formula	symmetry	system	functional	result
Hf2Zr6ON	Fm-3m	-	MACE-MPA-0 (machine-learned potential)	heat of formation -0.91 eV per atom
Ca3La5	P4/mmm	neutral vacancy on the La sublattice (V_La) (site 1 of 3), 32 atoms/cell	WC	density of states N(E) averaged over approximately E_F ± 0.4 eV 1.475 states/eV per atom